Computed values

Crystal  Symmetry  System  Method  Remark  Result
KLi6IrO6  R-3m  neutral iridium-on-lithium antisite defect, 28-atom simulation cell  DFT-r2SCAN  -  density of states within about 0.4 eV of the Fermi level 0.186 states/eV per atom; spin polarisation near the Fermi level -43.93 %; net spin moment of the cell 2 μB; largest spin moment on one atom 0.605 μB
Na4CdAs2  R-3m  (11-20) surface, 5.1 Å film  HISS  -  electron affinity 2.23 eV
Ta10W(0 0 1) surface  C2/m  thickness t = 18.5 Å  EAM (force field)  -  surface energy 2.52 J/m2
ζ′-Au5Sn  -  rhodium at the tin position, substituted fraction x = 1/4  DFT-PBEsol  doubtful  substitution energy 1.03 eV
Ge3As2P  C2/m  sheet, 1-layer  DFT (LDA)  -  electron affinity 4.11 eV
ordered PtS0.4Se1.2Te0.4  P1  bismuth at the tellurium position (site 1 of 2), substituted fraction x = 1/4  r2SCAN+D3(BJ)  -  density of states within about 0.4 eV of the Fermi level 0.223 states/eV per atom
ordered MgHf0.5Zr1.5N3(0 1 0) surface  C2/m  thickness t = 4.8 Å  DFT-r2SCAN  -  surface energy 2.62 J/m2
Mg6AuZn(1 0 0) surface  I4/mmm  thickness t = 9.1 Å  vdW-DF-C09  doubtful  work function 3.35 eV